DFT results

compound & case & theory & remark & IR intensity per cell with the field normal to the surface [km/mol] \\
\hline
α-cristobalite SiO2(101) with 4.9 single silanols per nm² & band of the rock of CH3 bonded to Si (the highest in wavenumber of 3 such; 3 modes per cell) at the reacting site before the step O-SiMe3* + GaMe3 → O-GaMe2* + SiMe4 (earlier: SiMe3(NMe2) binds at O-H and loses NMe2 as HNMe2), 1.6 nm² cell & r²SCAN+rVV10 & not checked against measurements & 33 \\